{"compound": "molybdenum silicide (MoSi2)", "system": "step along [1-10] on the (110) surface, C11b structure, unreconstructed, one layer high, from the vicinal (2 2 -1) surface with terraces 15.6 Å wide, second lowest-energy edge termination in PBEsol at midway chemical potentials, whose least coordinated atom is Si with 5 neighbours, stoichiometric, mean over the Si atoms with 8 neighbours within 3.13 Å", "method": "PBEsol", "outward displacement from the bulk site (normal to the vicinal surface) [Å]": -0.03, "mean change in its bond lengths from the bulk [%]": -0.4}